Simulation summary

[r²SCAN] ScNb3(PO4)6 in R3: distance to the next valence band = 0.00 eV
[r²SCAN] Ba3WN4 in Pmn21: distance to the next valence band = 0.22 eV
[r2SCAN+rVV10] C11H11BF2O3S in P-1: distance to the next valence band = 0.04 eV
[r2SCAN+rVV10] K2CuInCl6 in Fm-3m: distance to the next valence band = 0.00 eV